DFT results

* orthorhombic CdSr2RhO5 (space group Immm), -2.25% biaxial strain in the (001) plane, other dimensions held: HSE06 hybrid DFT theoretical band gap 0.00 eV
* VCuAl (space group P4/nmm), -1.5% biaxial strain in the (100) plane: BEEF-vdW average DOS within approximately ±0.2 eV of the Fermi level 0.569 states/eV per atom, strain-induced change in total energy 3.939 meV/atom, mean in-plane stress σ_∥ (positive = tensile) -2.799 GPa